First-principles data

CCSD(T)//ωB97X-D3(BJ) gives the gas-phase dissociative electron attachment e⁻ + S(NEtMe)2 → S(NEtMe) + NEtMe⁻ (remark: not checked against measurements) a thermochemical threshold energy at 0 K of 1.45 eV.
B2GP-PLYP-D3(BJ)//ωB97X-D3(BJ) gives the gas-phase dissociative electron attachment e⁻ + GaMe3(thf) → GaMe2(thf)⁻ (as loosely held pieces) + CH3 (thf: tetrahydrofuran) (remark: not checked against measurements) a thermochemical threshold energy at 0 K of 2.66 eV.
CCSD(T)//ωB97X-D3(BJ) gives the gas-phase dissociative ionization e⁻ + SiMe3(CF3) → SiMe2(CF3)⁺ + CH3 + 2 e⁻ (remark: not checked against measurements) a thermochemical threshold energy at 0 K of 11.33 eV.
CCSD(T)//ωB97X-D3(BJ) predicts that the gas-phase dissociative ionization e⁻ + GaPhCl2 → GaCl2 + Ph⁺ + 2 e⁻ (remark: not checked against measurements) has a thermochemical threshold energy at 0 K of 12.02 eV.
CCSD(T)//ωB97X-D3(BJ) predicts that the gas-phase dissociative ionization e⁻ + AlMe2(CH2SiMe3) → AlMe2⁺ + CH2SiMe3 + 2 e⁻ (remark: not checked against measurements) has a thermochemical threshold energy at 0 K of 9.79 eV.
CCSD(T)//ωB97X-D3(BJ) gives the gas-phase dissociative electron attachment e⁻ + TaCl4(OH) → TaCl4⁻ + OH (remark: not checked against measurements; a ground state's spin is unsure) a thermochemical threshold energy at 0 K of 2.56 eV.
ωB97M-V//ωB97X-D3(BJ) gives the gas-phase dissociative ionization e⁻ + Hf(allyl)(NMe2)3 → Hf(NMe2)3⁺ + allyl + 2 e⁻ (remark: not checked against measurements) a thermochemical threshold energy at 0 K of 8.30 eV.
r2SCAN-D4//ωB97X-D3(BJ) gives the gas-phase dissociative electron attachment e⁻ + CrO2(OH)(OtBu) → CrO2(OH)⁻ + OtBu (remark: not checked against measurements; the double hybrid and the other functionals disagree) a thermochemical threshold energy at 0 K of 1.21 eV.
ωB97M-V//ωB97X-D3(BJ) gives the gas-phase ion-pair formation e⁻ + VCl3(NEt2) → VCl2(NEt2)⁺ + Cl⁻ + e⁻ (remark: not checked against measurements) a thermochemical threshold energy at 0 K of 7.56 eV.
ωB97M-V//ωB97X-D3(BJ) predicts that the loss of F⁻ from TaF4(NiPr2) on gas-phase electron attachment to leave neutral TaF3(NiPr2) (remark: not checked against measurements) has a thermochemical threshold energy at 0 K of 2.67 eV.
ωB97M-V//ωB97X-D3(BJ) gives the ionizing electron–TaCl4(NiPr2) collision in the gas phase that yields the TaCl4 cation, a neutral NiPr2 fragment and 2 free electrons (remark: not checked against measurements) a thermochemical threshold energy at 0 K of 10.45 eV.
CCSD(T)//ωB97X-D3(BJ) predicts that the gas-phase dissociative ionization e⁻ + WHCl5 → WHCl4⁺ + Cl + 2 e⁻ (remark: not checked against measurements) has a thermochemical threshold energy at 0 K of 10.33 eV.